Simulation summary

r2SCAN run on CsTlBeF4 (No. 11) finished: first-neighbor distance r(Be–F) = 1.55 angstrom, first-neighbor distance r(Tl–F) = 2.65 angstrom, first-neighbor distance r(Cs–F) = 3.06 angstrom
r2SCAN+rVV10 run on In2Sn3F8 (No. 15) finished: first-neighbor distance r(Sn–F) = 2.06 angstrom, first-neighbor distance r(In–F) = 2.34 angstrom
r2SCAN run on ZrTiPd2 (No. 11) finished: first-neighbor distance r(Ti–Pd) = 2.71 angstrom, first-neighbor distance r(Zr–Pd) = 2.80 angstrom
r2SCAN run on indium orthotantalate (No. 109) finished: first-neighbor distance r(Ta–O) = 1.92 angstrom, first-neighbor distance r(In–O) = 2.08 angstrom